First-principles data

CH3C(CH3)CH3 on Ru(10-11) / optB88-vdW//rev-vdW-DF2 (remark: the same calculation in rev-vdW-DF2 missed its lab check) / formation energy relative to CH4(g) and H2(g) 1.90 eV
cyclo-C(CHCH3)CHCHCHCHCH adsorption structure on Mo(110) / r²SCAN+rVV10//rev-vdW-DF2 (remark: the same calculation in rev-vdW-DF2 missed its lab check) / formation energy relative to CH4(g) and H2(g) 5.59 eV